Calculated properties

formula  case  method  remark  result
the reaction Cu(hfac)(cod)* → Cu(cyclo[CH2CH2CHCHCH2CHCHCH])(hfac)* + H* on Al-terminated θ-CuAl2(001) precovered with 13.7 H per nm²  1.83 nm² cell, cod: 1,5-cyclooctadiene, hfac: hexafluoroacetylacetonate  optB88-vdW//rev-vdW-DF2  the same calculation in rev-vdW-DF2 missed its lab check on clean surfaces' barriers; the surface itself rearranges; the layer rearranges into a higher form than its reference, and a lower one may exist; an adsorbed state may be short-lived; it may split as it lands; may include a further rebuilding of the surface  activation energy from the adsorbed reactant 1.90 eV
gaseous YCp  name: (cyclopentadienyl)yttrium  G0W0@ωB97X-D3(BJ)//ωB97X-D3(BJ)  not checked against measurements; a ground state's spin is unsure  binding energy of the occupied level numbered 7 from the HOMO, degenerate sets counted once 18.3 eV; binding energy of the occupied level numbered 8 from the HOMO, degenerate sets counted once 22.8 eV; binding energy of the occupied level numbered 9 from the HOMO, degenerate sets counted once 27.1 eV; binding energy of the occupied level numbered 10 from the HOMO, degenerate sets counted once 33.2 eV